{"compound": "silicon carbide", "space_group": "P63mc", "system": "C vacancy at the C core of the sessile vacancy-type Frank partial, 4H polytype, Burgers vector 1/4[0001], line along ⟨11-20⟩, fault plane (0001), lowest core structure found, one defect per 12.3 Å of line", "method": "r²SCAN", "remark": "not checked against measurements", "Fermi level above the bulk VBM at which the defect at the core changes between charge states +1 and 0 [eV]": 0.84, "bulk defect level (+2/+1) above Ev [eV]": 1.21, "bulk defect level (+1/0) above Ev [eV]": 1.41, "bulk defect level (0/-1) above Ev [eV]": 2.30, "bulk defect level (-1/-2) above Ev [eV]": 2.31}